2×1-reconstructed Ge(001), otherwise Cl-terminated, reaction Si2H6(g) → Si2H5* + H* (dissociative adsorption) at the two atoms of one dimer (bare Ge and bare Ge), lateral cell area of 2.56 nm² by RPBE//r2SCAN+rVV10 (remark: not checked against measurements) => energy of adsorption before reaction, with negative values for bound states 0.10 eV, overall reaction energy, from the separated reactants to the product -0.76 eV
amorphous 3:1:2 indium-gallium-zinc oxide, O atom (bonded to 2 In and 2 Zn at 1.93 to 2.32 Å), defect-free, melt-quenched sample 5 by HSE06 on r2SCAN geometries (remark: such values missed their lab check; a learned potential made the glass; the sign means little, as η is near 1) => C_Q(¹⁷O) -2.78 MHz
reaction Ir(acac)* + O* → Ir* + CH3C(O)2CHC(CH3)O* on Ir(111), acac: acetylacetonate by optB88-vdW//rev-vdW-DF2 (remark: the same calculation in rev-vdW-DF2 missed its lab check; the saddle is only one stage's, and another may be higher; DFT didn't follow the whole path) => energy barrier measured from the isolated adsorbed reactants 1.53 eV
h-BN (#194), nitrogen-site selenium by r2SCAN+rVV10 with HSE06 band edges (remark: this method missed its lab check on levels) => no-phonon line energy for hole trapping by the defect in charge state 0 3.77 eV, relaxation energy for hole capture in charge state 0 0.61 eV, ⟨ħω⟩ (h⁺ capture, initial q = 0) 98 meV, HR factor S, lower limit (h⁺ capture, charge state 0) 6.2, classical barrier for nonradiative hole capture in charge state 0 4.09 eV, PL FWHM (300 K, hole capture, initial charge 0) 0.59 eV
gaseous Ru(iPrCp), name: (isopropylcyclopentadienyl)ruthenium by ωB97M-V//ωB97X-D3(BJ) => IP_vert 5.52 eV
monoclinic Ga2O3, oxygen-site tellurium, at the O site with 4 Ga neighbors (average distance 2.01 Å), spin moment 0 μB in the +6 charge state and 1 μB in the +5 charge state, with the +5 charge state in a metastable structure by hybrid DFT (HSE06) (remark: it has rearranged away from the named sites; the same atoms are lower as another defect; one charge is never the lowest (negative U); an unsure charge correction; one vibration describes it poorly; from an extrapolated curve; such barriers missed their lab check, and real ones can be far lower) => height of the crossing point above the initial-state minimum in the configuration coordinate diagram, electron capture at q = +6 0.10 eV, Marcus barrier for electron capture in charge state +6 0.03 eV
CN(a) → C(a) + N(a) step on a CoSi2(111) slab with Si termination by harmonic transition-state theory on r2SCAN+rVV10//rev-vdW-DF2 (remark: the same calculation in rev-vdW-DF2 missed its lab check on barriers; the surface itself rearranges; a much lower path may exist) => 300 °C reverse rate constant per site at unit coverages, log10(k/s⁻¹) 5.0
NZr (#225), freestanding 0.92 nm (100) film, 4-layer slab at 300 K, current in the [011] direction by PBEsol on rescaled r2SCAN geometries (remark: not checked against measurements) => ballistic conductance per unit width 12.6 G₀/nm, area-normalized ballistic conductance 1.08 ×10¹⁵ S/m², per-area ballistic conductance ratio (G/A)/(G/A)_bulk 0.939, electrical conductivity normalized to the bulk value for the same constant relaxation time 0.775
splitting of adsorbed CHNH into adsorbed HCN and one hydrogen adatom on the silicon-terminated (210) face of TiSi (axis lengths b < c < a) by harmonic transition-state theory on rev-vdW-DF2 (remark: this method missed its lab check on barriers) => base-10 logarithm of the forward reaction rate constant in s⁻¹ at 200 °C 2.0, base-10 logarithm of the forward reaction rate constant in s⁻¹ at 300 °C 4.0, base-10 logarithm of the forward reaction rate constant in s⁻¹ at 400 °C 5.4, 300 °C reverse rate constant per site at unit coverages, log10(k/s⁻¹) 3.1
SiF3-CH3 + H2SO5 reaction in water (Si–C bond oxidation, low-k OSG cluster model), stepwise oxidation by 1 molar preassociated etchant with 3 added explicit waters by r2SCAN-D4/SMD//B3LYP-D4 (remark: this method missed its lab check) => ΔG_RC relative to isolated reactants (T = 25 °C) 26.2 kJ mol⁻¹, Gibbs energy of the addition intermediate at 25 °C measured from the isolated reactants 73.2 kJ mol⁻¹, Gibbs energy of the second transition state relative to the separated reactants (C-O forms, Si-C breaks, O-O breaks and H transfer, 25 °C) 97.6 kJ/mol, Gibbs free energy change from the separated reactants to the product complex at 25 °C -288.6 kJ mol⁻¹
gaseous [CuH]2, name: copper monohydride dimer by CCSD(T)//ωB97X-D3(BJ) (remark: not checked against measurements) => IP_vert 8.50 eV, adiabatic IE with rearrangement upon ionization 7.93 eV, vertical EA 1.37 eV, EA (adiabatic) 1.40 eV, anion vertical electron detachment energy (VEDE) 1.51 eV
initially uncovered monoclinic-phase ZrO2 (-111) facet following adsorption of 5.3 HBr per square nanometre, A = 1.33 nm² per surface cell by r2SCAN+rVV10 (remark: a rebuilt layer, which a real surface needn't reach) => vacuum level offset between the modified and unmodified surfaces (modified minus unmodified), referenced to the bulk-like region of the slab 1.23 eV
TiN (Fm-3m), (9 -1 1) surface, unreconstructed, vicinal to (100), lowest-energy edge termination in PBEsol at midway chemical potentials, whose least coordinated atom is N with 3 neighbours, with 0.5 more N atoms per period than the crystal and its terraces would have by RPBE on rescaled PBEsol geometries (remark: not checked against measurements) => workfunction 3.36 eV
C (#227), defect pair of substitutional oxygen and substitutional tin, charge 0, atom: O with 2 C at 1.40 Å and 1 Sn at 1.88 Å, part of the defect by PBEsol ΔSCF on r2SCAN geometries (remark: such values missed their lab check) => O 1s binding energy minus that of interstitial oxygen in charge state 0 0.87 eV
gas-phase dissociation SiH2(NMe2)2 → SiH2(NMe2) + NMe2 by PBE0-D3(BJ)//ωB97X-D3(BJ) (remark: not checked against measurements) => bond dissociation energy (BDE) at 0 K 3.74 eV
hydroxylated monoclinic HfO2(-111) surface (2.3 terminal OH/nm², 2.3 bridging OH/nm²), C atom (in C3H8HfN; bonded to 3 H and N) of the adsorbed product of the step O-H* + (O)2Hf(NEtMe)2* → (O)3Hf(NEtMe)* + HNEtMe (earlier: Hf(NEtMe)4 binds at O-H and loses NEtMe as HNEtMe, then the grafted group loses NEtMe as HNEtMe to another O-H), surface concentration Γ = 0.76 nm⁻² by PBEsol ΔSCF on r2SCAN+rVV10 geometries (remark: not checked against measurements; the product may have lower forms) => XPS chemical shift of C 1s referenced to C bonded to 3 H and one N in TEMAHf vapor 0.00 eV
initially bare rutile-phase TiO2(110) with O replaced by Cl (2 Cl per O) at an areal density of 1.7 O nm⁻², reaction O(surface) + 2 HCl(g) → 2 Cl(surface) + H2O(g), A = 1.15 nm² per surface cell by r2SCAN+rVV10 (remark: not checked against measurements; a rebuilt layer, which a real surface needn't reach; sensitive to the slab's thickness) => cumulative average reaction energy up to this coverage, starting from zero -1.27 eV, mean reaction energy between 0.9 nm⁻² and this coverage -1.20 eV
pristine Pt(111), one impact of a neutral 4 eV Xe atom, incidence angle 45° from the surface normal, impact parameters 1.53 and 1.54 Å to two top-layer Pt atoms, slab at 0 K, at peak force on the projectile by RPBE on r2SCAN geometries (remark: not checked against measurements; one trajectory, not a mean) => E_pot − E_pot(slab at rest, projectile at ∞) 2.30 eV
gaseous HI, name: hydrogen iodide by B2GP-PLYP-D3(BJ)//ωB97X-D3(BJ) (remark: not checked against measurements; spin-contaminated) => VDE of the anionic complex of weakly interacting fragments 2.29 eV
gaseous Ir(acac)(cod), name: (acetylacetonato)(1,5-cyclooctadiene)iridium by ωB97X-D3(BJ) => distance between the central Ir atom and a coordinating O atom 2.058 Å, shortest centre–ligand Ir–C bond distance 2.080 Å, max. central atom-ligand distance d(Ir-C) 2.095 Å, oxygen–iridium–oxygen angle 91 degrees, O-Ir-cod angle 135 degrees
centrosymmetric orthorhombic (Pbcn) HfO2 with Sc dopants on 6.25% of the metal sites and dopant-compensating vacancies on 1.56% of the O sites, -3% biaxial strain relative to the polar phase's (001) plane, lowest-energy orientation for this phase, one Hf30Sc2O63 SQS cell by DFT (LDA) (remark: not checked against measurements) => ΔE vs. polar Pca21 film 73.8 meV per formula unit
methylated a-SiO2 (SiOCH model) with 2.8 Si-CH3 and 1.4 OH per nm², bis(ethylcyclopentadienyl)ruthenium adsorbed on a full inhibitor layer of acetic acid (bound by AcOH + OH* → C2H3O2* + H2O; 0.7 per nm²), 1.45 nm² slab cell, gas phase at 10 Pa by transition-state theory on HSE06-D3(BJ)//r2SCAN+rVV10 (remark: not checked against measurements; one patch of a glass that a learned potential made; the slab may have a lower form; with estimated vibrations) => log10(equilibrium coverage) of the molecularly adsorbed species at 250 °C, as a fraction of sites and with reactions neglected -7.5
amorphous InGaZnO4 of low density (5.53 g/cm³), O atom (bonded to 2 Ga; 3.76 Å from the defect) at interstitial H (charge +1; as a hydroxyl; nearest metals In at 2.6 Å, In at 2.7 Å, Zn at 2.8 Å, Zn at 3.0 Å and In at 3.1 Å) by LAK on r2SCAN geometries (remark: such values missed their lab check; a learned potential made the glass) => C_Q(¹⁷O) 4.54 MHz
amorphous phase of CaMgSi2O6, reaction Mg-O + H2O → Mg-OH + H-O of one molecule with one Mg-O bond, at one 1.97 Å bond picked as typical, with the attacked Mg bonded to 6 O, and the leaving O to 1 Si, 1 Mg and 1 Ca at angles of 101° and 129° to the bond by r2SCAN on r2SCAN+rVV10 geometries (remark: barely checked against measurements; a learned potential made the glass; other bonds change too; probably about 0.2 eV too low, to judge by coupled cluster on molecules; the search is unsure in glasses with a metal; the attacked bond doesn't fully break) => relative TS energy ΔE_TS (w.r.t. the gas-phase reactant and guest-free glass) 0.49 eV